Computed values

Task: estimate the PBEsol on r2SCAN geometries result for Y diffusion by exchange with a vacancy in tantalum hemicarbide (space group P3̄m1) (substituting for Ta, as a complex with a vacant Ta site) (remark: not checked against measurements; activation energies built on it missed their lab check).
Answer: migration energy in the (001) plane 4.20 eV, upper bound on the migration barrier for three-dimensional diffusion 6.43 eV and highest transition-state energy among the impurity hops, referenced to the ground-state impurity–vacancy complex 3.07 eV

Task: estimate the DD-PBE0 on HSE06 geometries result for a substitutional Al impurity at the Zr site adjacent to a substitutional C impurity at the O site in m-zirconia (charge 0, spin 1/2, on the O site with 3 Zr at a mean 2.09 Å, about C1 symmetry, nucleus: O with 3 Zr at 2.03 to 2.17 Å, 2.98 Å from the atom with the most spin) (remark: this charge is never the stable one).
Answer: isotropic hyperfine interaction with the oxygen-17 nucleus -7.08 MHz, ¹⁷O dipolar hyperfine coupling T (A∥ = a_iso + 2T) -2.54 MHz, ¹⁷O NQCC 0.66 MHz and atomic spin population (Voronoi partitioning) 0.020 electrons